## the gas-phase protolysis WCl4I2 + HI → WCl3I3 + HCl
PW6B95-D3(BJ) on a saddle from the learned potential OrbMol-v2 results
remark: not checked against measurements; DFT didn't confirm this saddle
transition-state electronic energy relative to the separated reactants (singlet path): 95.2 kJ/mol

## the gas-phase ligand exchange RuF5 + SiH3N(CH3)2 → Ru(N(CH3)2)F4 + SiH3F
PBE0-D3(BJ) on a saddle from the learned potential OrbMol-v2 results
remark: not checked against measurements; DFT didn't confirm this saddle
transition-state electronic energy relative to the separated reactants (doublet path): -72.0 kJ/mol